DFT results

Ti8V2Ir (C2/m, no. 12)
functional: DFT-r2SCAN
ρλ along the worst axis: 26.0 ×10⁻¹⁶ Ω m²